Compound & Space group & System & Theory & Calculated energy band gap [eV] \\
\hline
MoGeO2 & #166 & uniaxially strained by -3% along [11-20] & r2SCAN & 0.00 \\